Formula & Symmetry & Case & Method & Remark & Result \\
\hline
AlHfGe & Cmcm & +0.75% (001) biaxial strain & vdW-DF-C09 & - & electronic DOS in a window of about ±0.2 eV centered on the Fermi energy 0.420 states/eV per atom \\
Mg3Co2Mn & P4/mmm & in the unit cell of MnCo2Tl3 & HSE06 hybrid DFT & - & electronic DOS in a window of about ±0.2 eV centered on the Fermi energy 0.402 states/eV per atom; spin polarization near the Fermi level -19.91 %; Voigt–Reuss–Hill shear modulus 21.09 GPa; modulus of elasticity (Hill average) 45.20 GPa; C11 56.41 GPa; C12 21.36 GPa \\
Ga4Ru2TaTi & P4mm & in the unit cell of TiTaRu2Al4 & DFT (PBEsol) & - & electronic DOS in a window of about ±0.2 eV centered on the Fermi energy 0.682 states/eV per atom \\
SnGe2STe2 & P-3m1 & - & DFT-LDA & - & electronic DOS in a window of about ±0.2 eV centered on the Fermi energy 0.022 states/eV per atom \\
Fe2Rh3Pt2 & C2/m & - & r2SCAN meta-GGA & not the ground state & electronic DOS in a window of about ±0.2 eV centered on the Fermi energy 0.885 states/eV per atom; spin polarization near the Fermi level -2.90 %; maximum site-projected spin moment 3.443 μB \\
Ga2AgTa & P4/mmm & in the unit cell of TaCuGa2 & HSE06 hybrid DFT & - & electronic DOS in a window of about ±0.2 eV centered on the Fermi energy 0.172 states/eV per atom; ⟨v_F⟩ 9.452 10⁵ m/s \\
Cd4HfSc3 & P4/mmm & - & HSE06 hybrid DFT & - & electronic DOS in a window of about ±0.2 eV centered on the Fermi energy 0.579 states/eV per atom; Voigt–Reuss–Hill shear modulus 37.78 GPa; modulus of elasticity (Hill average) 97.69 GPa; C11 97.36 GPa; C12 71.25 GPa; C13 67.85 GPa \\
ZrSc2Zn & P4/mmm & - & r2SCAN meta-GGA & - & electronic DOS in a window of about ±0.2 eV centered on the Fermi energy 0.979 states/eV per atom; ⟨v_F⟩ 2.452 10⁵ m/s \\
Hf4TiMo & Amm2 & - & HSE06 hybrid DFT & - & electronic DOS in a window of about ±0.2 eV centered on the Fermi energy 0.756 states/eV per atom \\
Ta5Sb & Cmmm & - & DFT-LDA & - & electronic DOS in a window of about ±0.2 eV centered on the Fermi energy 0.748 states/eV per atom; ΔE (vs. P2/m phase) 2.80 meV per atom \\
WCsSO6 & P312 & - & LAK & - & electronic DOS in a window of about ±0.2 eV centered on the Fermi energy 0.231 states/eV per atom \\
Sn4ZnPt3La2 & P-4m2 & -1.5% (001) biaxial strain & DFT (PBEsol) & - & electronic DOS in a window of about ±0.2 eV centered on the Fermi energy 0.405 states/eV per atom; mean in-plane stress σ_∥ (positive = tensile) -0.573 GPa \\
In3Te4 & R-3m & uniaxial [1-100] strain of +1.6% & HSE06+D3(BJ) & - & electronic DOS in a window of about ±0.2 eV centered on the Fermi energy 0.186 states/eV per atom \\
Al2Ga2Lu & I4/mmm & - & HSE06 hybrid DFT & - & electronic DOS in a window of about ±0.2 eV centered on the Fermi energy 0.287 states/eV per atom \\
V3W5 & Cmmm & - & AM05 & doubtful & electronic DOS in a window of about ±0.2 eV centered on the Fermi energy 0.599 states/eV per atom \\
GaTa2C MAX phase & P63/mmc & - & r2SCAN meta-GGA & - & electronic DOS in a window of about ±0.2 eV centered on the Fermi energy 0.357 states/eV per atom \\
CoRuAl & P3m1 & - & HSE06 hybrid DFT & - & electronic DOS in a window of about ±0.2 eV centered on the Fermi energy 0.393 states/eV per atom; spin polarization near the Fermi level -13.24 %; maximum site-projected spin moment 2.434 μB \\
BiSnCaBaO6 & F-43m & 12 GPa & DFT (PBEsol) & - & electronic DOS in a window of about ±0.2 eV centered on the Fermi energy 0.102 states/eV per atom \\
NiIn4Ag & P4/mmm & - & r2SCAN meta-GGA & - & electronic DOS in a window of about ±0.2 eV centered on the Fermi energy 0.407 states/eV per atom \\
Mn3CdGe2 & P6/mmm & - & WC & - & electronic DOS in a window of about ±0.2 eV centered on the Fermi energy 0.679 states/eV per atom; spin polarization near the Fermi level -37.67 %; maximum site-projected spin moment 2.290 μB \\
Ti3Ru5 & Cmmm & - & BEEF-vdW & - & electronic DOS in a window of about ±0.2 eV centered on the Fermi energy 1.013 states/eV per atom \\
Cu4PdCa5 & P4/mmm & - & HSE06 hybrid DFT & - & electronic DOS in a window of about ±0.2 eV centered on the Fermi energy 0.495 states/eV per atom \\
Ba2Ag4CuGe3 & P-4m2 & - & SCAN & doubtful & electronic DOS in a window of about ±0.2 eV centered on the Fermi energy 0.398 states/eV per atom \\
CoPuC2 & Amm2 & +0.75% (001) biaxial strain & DFT-LDA & - & electronic DOS in a window of about ±0.2 eV centered on the Fermi energy 1.861 states/eV per atom; ⟨v_F⟩ 0.810 10⁵ m/s; spin polarization near the Fermi level 85.42 %; maximum site-projected spin moment 4.683 μB \\